[r²SCAN] Mg segregated at the fcc Rh Σ5 (310)[001] symmetric tilt GB, 1.09 solute atoms per nm² (remark: this method missed its lab check): most negative segregation energy among the sites, from the most stable site in bulk Rh (negative = attractive) = -0.48 eV